Simulation summary

PBEsol on HSE06 geometries gives boron on the silicon site adjacent to nitrogen on the oxygen site in low quartz (silicon dioxide) (charge -1, spin 1/2, about C1 symmetry, nucleus: O with 1 B at 1.47 Å and 1 Si at 1.58 Å, 2.43 Å from the atom with the most spin) a ¹⁷O hyperfine coupling (Axx + Ayy + Azz)/3 of -1.72 MHz, an axial component of the ¹⁷O hyperfine tensor, (A∥ − A_iso)/2 of -5.99 MHz, an electric quadrupole interaction constant eQV_zz/h of O-17 of -5.61 MHz and a Voronoi spin population of the atom of 0.034 electrons.

PBEsol on HSE06 geometries gives silicon on the hafnium site adjacent to the hydrogen interstitial in monoclinic hafnia [P2_1/c] (charge 0, spin 1/2, about C1 symmetry, nucleus: O with 3 Hf at 2.10 to 2.18 Å, 2.55 Å from the atom with the most spin) (remark: this charge is never the stable one) a ¹⁷O hyperfine coupling (Axx + Ayy + Azz)/3 of -21.0 MHz, an axial component of the ¹⁷O hyperfine tensor, (A∥ − A_iso)/2 of -4.89 MHz, an electric quadrupole interaction constant eQV_zz/h of O-17 of 0.89 MHz and a Voronoi spin population of the atom of 0.041 electrons.

DFT-HSE06 gives a vacancy of O in rutile TiO2 [P42/mnm] (charge 0, spin 1, about C1 symmetry, nucleus: O with 3 Ti at 1.87 to 2.03 Å, 2.03 Å from the atom with the most spin, the higher in isotropic coupling's size of 2 such) a ¹⁷O hyperfine coupling (Axx + Ayy + Azz)/3 of 3.00 MHz, an axial component of the ¹⁷O hyperfine tensor, (A∥ − A_iso)/2 of -1.35 MHz, an electric quadrupole interaction constant eQV_zz/h of O-17 of 1.37 MHz, an electric field gradient asymmetry parameter of 0.85, a Voronoi spin population of the atom of 0.014 electrons and a net s-electron spin within the atom's projector augmented-wave sphere of -0.001 electrons.

DD-PBE0 on HSE06 geometries gives a vacancy on the oxygen sublattice in θ-aluminum oxide (charge +1, spin 1/2, on the O site with 3 Al at a mean 1.83 Å, about Cs symmetry, nucleus: O with 3 Al at 1.75 to 1.89 Å, 3.18 Å from the atom with the most spin, mean of 2 alike) (remark: this charge is never the stable one) a ¹⁷O hyperfine coupling (Axx + Ayy + Azz)/3 of -10.7 MHz, an axial component of the ¹⁷O hyperfine tensor, (A∥ − A_iso)/2 of -2.28 MHz, an electric quadrupole interaction constant eQV_zz/h of O-17 of 2.73 MHz and a Voronoi spin population of the atom of 0.026 electrons.

DD-PBE0 on HSE06 geometries predicts that interstitial F in InGaZnO4 [P2/m] (Ga and Zn ordered in rows, charge +2, spin 3/2, about Cs symmetry, nucleus: O with 1 Ga at 1.90 Å and 2 Zn at 1.98 to 2.02 Å, 6.61 Å from the atom with the most spin, mean of 2 alike) has a ¹⁷O hyperfine coupling (Axx + Ayy + Azz)/3 of -19.5 MHz, an axial component of the ¹⁷O hyperfine tensor, (A∥ − A_iso)/2 of -19.1 MHz, an electric quadrupole interaction constant eQV_zz/h of O-17 of -5.13 MHz and a Voronoi spin population of the atom of 0.348 electrons.